Simulation summary

[DD-PBE0 on HSE06 geometries] zinc-blende gallium monoarsenide, Ga monovacancy adjacent to a Te-for-As substitution (V_Ga–Te_As), charge 0, spin 1, about C3v symmetry, nucleus: Ga with 4 As at 2.45 to 2.46 Å, 4.82 Å from the atom with the most spin, mean of 6 alike (remark: the ground state is unsure; probably depends on the cell's size): net unpaired spin inside the atomic Voronoi polyhedron = 0.000 electrons
[r2SCAN on HSE06 geometries] 4H-carborundum, C monovacancy adjacent to a Sc-for-Si substitution (V_C–Sc_Si), 4H polytype, charge -2, spin 1/2, on the hexagonal site of C and the quasi-cubic site of Si, about Cs symmetry, nucleus: Si with 3 C at 1.90 to 1.95 Å, 2.73 Å from the atom with the most spin, mean of 2 alike: net unpaired spin inside the atomic Voronoi polyhedron = 0.209 electrons